First-principles data

PBEsol (partly with r2SCAN force constants) + T-matrix and Boltzmann transport run on rhombohedral indium gallium zinc oxide (ZnInGaO4) (R3m, no. 160), Er at the Zn position, modeled as ordered, 1 x 10^20 defects per cm^3 of charge +1, ignoring phonon scattering by free carriers, mean over all directions (remark: the same calculation in r2SCAN missed its lab check on dopants that give free carriers; the real, disordered material conducts heat much less well) finished: lattice thermal conductivity κ_L at 300 K in the mass-only approximation for defect scattering = 18.8 W/(m K)
PBEsol run on Si at the coincidence boundary between Cu (111) and 3C-SiC (-1-1-1) terminated by C, area per solute 0.72 nm², supercell with 13:9 surface cells, rotation angle 13.9°, in-plane strains in SiC of -1.4% and -1.4% (remark: the same calculation in r2SCAN missed its lab check; an idealized interface, with no sites tried inside the SiC) finished: Rice-Wang change in cleavage work per impurity atom (negative when embrittling), impurity left on the Cu side of the cleaved interface = 0.18 eV
harmonic transition-state theory on rev-vdW-DF2 run on SiOH(ads) → OH(ads) + Si(ads) on the Ru(10-15) surface (remark: this method missed its lab check on barriers) finished: 200 °C forward rate constant, log10(k/s⁻¹) = 2.5, 300 °C forward rate constant, log10(k/s⁻¹) = 4.3, 400 °C forward rate constant, log10(k/s⁻¹) = 5.5, base-10 logarithm of the per-site reverse rate constant in s⁻¹ at 300 °C and unit coverages = 4.5
r2SCAN+rVV10 run on amorphous SiO2 with 4.1 OH/nm², thiophene adsorbed, 1.45 nm² supercell (remark: one patch of a glass that a learned potential made; the reference surface relaxed to a lower form; the slab has a lower form) finished: μ_cell(after adsorption) − μ_cell(before adsorption), positive for the positive end outward = -0.04 e Å, zero-point correction to the adsorption energy, ΔE_ZPE = 0.02 eV, adsorption entropy ΔS_ads at 250 °C and 1 bar, harmonic approximation = -146 J/(mol K)
vdW-DF2 run on Hf(OEt)4 adsorbed on bare W(110), undissociated, 0.67 molecules/nm² (remark: the same calculation in r2SCAN+rVV10 missed its lab check; counts from the monomer, though the vapour can be largely dimers) finished: E_ads (negative for stable adsorption) = -2.43 eV
ωB97M-V//PBE0-D3(BJ) run on the gas-phase reaction CoCl2 + SiH4 → CoHCl + SiH3Cl (remark: not checked against measurements) finished: reaction enthalpy at 298 K = 72.2 kJ mol⁻¹, ΔG_rxn at 298 K and 1 bar = 67 kJ mol⁻¹, ΔG_rxn at 500 K and 1 bar = 62 kJ mol⁻¹, ΔG_rxn at 700 K and 1 bar = 56 kJ mol⁻¹
RPBE on r2SCAN+rVV10 geometries run on short-circuited Cu/PbZr0.5Ti0.5O3/Cu heterostructure (tetragonal P4mm film, all layers (001)-oriented), 17 cation planes thick, ending in (Zr,Ti)O2, ordered alloy, fcc Cu strained to fit the film, abrupt single-domain model (remark: the same calculation in HSE06 missed its lab check; a band edge may be pinned at the Fermi level) finished: electron Schottky barrier height with polarization pointing away from the interface = 1.20 eV, conduction-band offset from the electrode Fermi level (P toward the interface) = 0.19 eV, Schottky barrier for holes Φ_Bp (P away from the contact) = 1.30 eV, p-type Schottky barrier with polarisation pointing towards the interface = 2.31 eV
PBEsol ΔSCF on r2SCAN+rVV10 geometries run on (2×1)-reconstructed Si(100) surface with each dimer atom capped by one Cl, surface Cl atom (bonded to Hf of the adsorbate; 2.7 Å above the adsorbate-free surface's top heavy atom) beside reacted HfBr4 (split into Br3ClHf (with Cl from the slab, with no bond to the surface) and Br (on Si)), coverage 0.85 × 10¹⁴ cm⁻² (remark: its lab check passed, but had no case like this; other products may be lower) finished: Cl 2p3/2 binding energy (referenced to the vacuum level of the adsorbate-free surface, calibrated to one measured line) = 204.76 eV
scalar-relativistic ωB97M-V run on an isolated pair of neutral B and Sb atoms, lowest electronic state found, relative to the separate atoms (remark: not checked against measurements) finished: pair potential V(r) at r = 0.125 Å = 11575.5 eV, pair potential V(r) at r = 0.15 Å = 8438.5 eV, pair potential V(r) at r = 0.2 Å = 4964.4 eV, pair potential V(r) at r = 0.25 Å = 3117.3 eV, pair potential V(r) at r = 0.3 Å = 2050.1 eV, pair potential V(r) at r = 0.35 Å = 1412.8 eV
transition-state theory with Eckart tunneling on PBE0-D3(BJ)//ωB97X-D3(BJ) run on the gas-phase silylation ScCp3 + SiH4 → Sc(SiH3)Cp2 + CpH (remark: not checked against measurements) finished: log₁₀ of the rate coefficient in cm³ molecule⁻¹ s⁻¹ at 100 °C in the high-pressure limit = -24.3, log₁₀ of the rate coefficient in cm³ molecule⁻¹ s⁻¹ at 200 °C in the high-pressure limit = -21.9, log₁₀ of the rate coefficient in cm³ molecule⁻¹ s⁻¹ at 300 °C in the high-pressure limit = -20.3, log₁₀ of the rate coefficient in cm³ molecule⁻¹ s⁻¹ at 400 °C in the high-pressure limit = -19.1
HSE06 on r2SCAN geometries run on amorphous In-Ga-Zn-O (In:Ga:Zn = 4:2:3), O atom (bonded to 1 In, 1 Ga and 1 Zn; 3.34 Å from the defect) (the higher in coupling of 2 such) at an O vacancy holding one H (charge -1; as H on metal; the missing O was bonded to 2 In and 2 Zn; nearest metals In at 2.1 Å, Zn at 2.2 Å, Zn at 2.3 Å, In at 2.4 Å and In at 2.8 Å) (remark: such values missed their lab check; a learned potential made the glass; it may ionize in a larger cell; metals trap two of the electrons, and in HSE06 such forms are almost never as stable as charge +1) finished: C_Q (e²qQ/h) of ¹⁷O = 5.59 MHz
harmonic transition-state theory on r2SCAN+rVV10//rev-vdW-DF2 run on cyclo[C(CO)CHCHCHCH]* → cyclo[CCHCHCHCH]* + CO* on the Rh(211) surface (remark: the same calculation in rev-vdW-DF2 missed its lab check on barriers; the slab's lower magnetic state isn't used) finished: 200 °C forward rate constant, log10(k/s⁻¹) = 6.4, 300 °C forward rate constant, log10(k/s⁻¹) = 7.7, 400 °C forward rate constant, log10(k/s⁻¹) = 8.6, base-10 logarithm of the per-site reverse rate constant in s⁻¹ at 300 °C and unit coverages = -1.3, log10 of the probability of reaction per surface impingement from the gas at 300 °C = 0.0
RPBE//r2SCAN+rVV10 run on LaF3(0001), ligand transfer F* + SiCl4 → Cl* + SiFCl3, which hands Cl to a top La atom (originally bonded to 9 F; already with 1 Cl in place of as many F), 1.33 nm² cell (remark: not checked against measurements; other bonds change too) finished: E_rxn, isolated reactants to isolated products = -0.32 eV, ΔE_rxn (separated reactants → adsorbed products, before desorption) = -0.07 eV, desorption energy of the gaseous reaction product = -0.25 eV
HSE06 (partly with r2SCAN force constants) + T-matrix and Boltzmann transport run on 3C-silicon carbide, As interstitial defect, +1 charge state with 2 unpaired e⁻, excluding scattering by free carriers (remark: the same calculation in r2SCAN missed its lab check on dopants that give free carriers; the defect's scattering is probably a little low; leaves out scattering by the defect's spin or reorientation; may not be converged in the phonon mesh; rough, as a distortion around the defect is nearly unstable) finished: κ_lat(300 K) at a defect concentration of 1×10¹⁷ cm⁻³ = 534 W/(m K), lattice thermal conductivity at 300 K for a defect concentration of 1 × 10¹⁸ cm⁻³ = 487 W/(m K), κ_L at 300 K with 1 × 10¹⁹ defects/cm³ = 338 W/(m K), lattice contribution to the thermal conductivity at 300 K with 1 × 10²⁰ defects per cm³ = 150 W/(m K)
r2SCAN+rVV10 run on BiPh3 adsorbed on bare Cu(111), coverage 0.67 per nm², reacted: split into BiC12H10 (on Cu) and C6H5 (on Cu), 1 Bi-C bond opened (remark: this method missed its lab check; other products may be lower) finished: reactive chemisorption energy, gas-phase reference (negative = exothermic) = -2.73 eV
r2SCAN+rVV10 run on a free-standing (-101) film of 8 cation layers cut from monoclinic (P21/c) HfO2, 1×2 cell, bare (remark: not checked against measurements; the k-mesh can miss a band edge) finished: χ (bulk CBM, two-surface average) = 2.48 eV